According to hybrid DFT (HSE06), Ga$_{3}$MgBa (No. 22) has a volume of 23.9 Å³/atom.